Simulation summary

Within r²SCAN, Ag2Cd4Tl2S7Cl (P1) (middle pair) is found to have a d_min(Cl–Cl) of 5.753 Å.
Within r²SCAN, Ca2Hf2Ge2O9Cl (P1) (far pair) is found to have a d_min(Cl–Cl) of 5.263 Å.
Si15Cl (R-3m) (close pair) was studied in PBEsol, where its d_min(Cl–Cl) equals 3.271 Å.